DFT results

Formula; Symmetry; Method; Remark; Mixing energy relative to AgCrSeTe and AgCrSTe in the R3m structure [meV/atom]
monoclinic Ag₃Cr₃Se₂STe₃; Cm; rSCAN; doubtful: it includes the strain energy of another functional's geometry; -3.142